Task: estimate the DFT-r2SCAN result for Fe7Ga (I4/mmm) (on the lattice of Fe7Sn).
Answer: density of states within about 0.2 eV of the Fermi level 0.635 states/eV per atom, spin polarisation near the Fermi level -48.26 % and largest spin moment on one atom 2.771 μB

Task: estimate the OFR2 result for Sr2RuFeO6 (C2/m).
Answer: density of states within about 0.2 eV of the Fermi level 0.357 states/eV per atom, spin polarisation near the Fermi level 19.68 % and largest spin moment on one atom 3.110 μB

Q: What does WC give for VCrPt6 (P4/mmm) (+1.5% biaxial strain in the (001) plane)?
A: The density of states within about 0.2 eV of the Fermi level is 1.006 states/eV per atom, the spin polarisation near the Fermi level is 51.26 % and the largest spin moment on one atom is 3.260 μB.

Q: What does DFT-PBEsol give for NbW2Re4 (I4mm)?
A: The density of states within about 0.2 eV of the Fermi level is 0.838 states/eV per atom.